Simulation summary

compound  space group  theory  heat of formation [eV/atom]
Rb4P3Br3  Cm  PBE  -0.96